| formula | space group | case | theory | remark | WF [eV] |
|---|---|---|---|---|---|
| InPt<sub>2</sub>Sc | - | (110) slab, thickness ≈ 9 Å, Mg substituted for the outermost In | HSE | - | 4.00 |
| IrRhZnAl | F-43m | (110) surface, 8.4 Å film | r2SCAN+SOC | - | 4.83 |
| Nb5V | C2/m | (010) surface, 20.4 Å film | HSE12s | - | 4.66 |
| Al<sub>2</sub>CuNiLa(100) | P4/nmm | d<sub>slab</sub> = 10.6 Å | r²SCAN | - | 3.74 |
| La2ScGe2 | - | (100) film, about 8 Å thick (on the ordered crystal's own axes) | optB88-vdW | - | 2.28 |
| FeTa(110) | Pm-3m | d<sub>slab</sub> = 6.4 Å | LDA | - | 4.75 |
| RhAuO<sub>2</sub>(10-10) | P6<sub>3</sub>/mmc | d<sub>slab</sub> = 8.0 Å | GGA-PBEsol | doubtful | 4.93 |
| Mn<sub>7</sub>Zr<sub>6</sub>(10-11) | R-3m | d<sub>slab</sub> = 8.4 Å | HISS | doubtful: the cells may be in different spin or electronic states, so their differences needn't come from the stated change | 3.48 |
| V<sub>2</sub>ZrHf<sub>2</sub>Se<sub>10</sub> | C2/m | 2D slab, 1-layer slab | HSE06+D3(BJ) | doubtful: this k-mesh is coarse for a metal | 6.16 |
| NiIr<sub>2</sub>(001) | I4/mmm | d<sub>slab</sub> = 21.6 Å | vdW-DF-C09 | - | 5.60 |
| SrMnSi | P4/nmm | (100) surface, 7.9 Å film | LDA | - | 3.01 |
| ZnCoIrZr(110) | F-43m | d<sub>slab</sub> = 10.8 Å | GGA-PBEsol | - | 4.42 |
| Sc2PBi | R-3m | (11-20) surface, 7.6 Å film | r2SCAN+SOC | - | 4.04 |
| MgAuZn2 | I-4m2 | (100) surface, 12.2 Å film | AM05 | - | 3.71 |
| MoCsTeO<sub>6</sub>(11-20) | P312 | d<sub>slab</sub> = 8.0 Å | HSE | - | 6.04 |
| FeSc<sub>5</sub>(100) | C2/m | d<sub>slab</sub> = 15.3 Å | r²SCAN | - | 3.10 |
| SnPd<sub>6</sub>Mg<sub>5</sub>(001) | P2/m | d<sub>slab</sub> = 19.9 Å | r2SCAN+rVV10 | - | 4.25 |
| Y2ScAg | P4/mmm | (110) surface, 9.9 Å film | HSE | - | 2.87 |
| Au<sub>2</sub>Ca<sub>2</sub>Ba(110) | Cmc2<sub>1</sub> | d<sub>slab</sub> = 8.3 Å | HSE03+SOC | - | 2.55 |
| YCaTeSe(11-20) | R3m | d<sub>slab</sub> = 8.4 Å | LDA | - | 3.18 |
| Bi<sub>4</sub>AuPd<sub>2</sub>(10-11) | R-3m | d<sub>slab</sub> = 11.8 Å | LDA | - | 4.24 |
| VPd7 | I4/mmm | (100) surface, 9.7 Å film | r²SCAN | doubtful | 4.82 |
| Zn<sub>2</sub>AuY<sub>3</sub>(11-20) | P-3m1 | d<sub>slab</sub> = 10.0 Å | GGA-PBEsol | - | 3.52 |
| Ga<sub>2</sub>In<sub>2</sub>Mg<sub>7</sub>(100) | C2/m | d<sub>slab</sub> = 10.3 Å | r²SCAN | - | 3.72 |
| AlW<sub>4</sub>Nb<sub>5</sub>(101) | P4/mmm | d<sub>slab</sub> = 12.7 Å | r²SCAN | - | 3.86 |
| FeCuSb | - | (11-20) slab, thickness ≈ 8 Å, Au substituted for the outermost Cu | HSE | doubtful | 4.68 |
| W<sub>3</sub>Ta<sub>4</sub>Ti<sub>4</sub>(110) | C2/m | d<sub>slab</sub> = 13.4 Å | r²SCAN | - | 4.36 |
| NbScN<sub>2</sub>(11-20) | P6<sub>3</sub>/mmc | d<sub>slab</sub> = 7.6 Å | AM05 | - | 2.72 |
| ordered LaPd<sub>2</sub>In<sub>0.5</sub>Al<sub>0.5</sub>(10-10) | P-3m1 | d<sub>slab</sub> = 7.8 Å | MS1 | - | 3.28 |
| CuNiS<sub>4</sub> | - | Cl<sub>S</sub> (site 2 of 2) in a sheet, 1/24 substitution | HSE | - | 5.43 |
| Zn<sub>5</sub>Ti<sub>2</sub>Si(100) | Pbam | d<sub>slab</sub> = 13.7 Å | rev-vdW-DF2 | - | 3.55 |
| PdPt<sub>2</sub>Ge<sub>4</sub>(11-20) | R-3m | d<sub>slab</sub> = 6.0 Å | AM05 | - | 4.48 |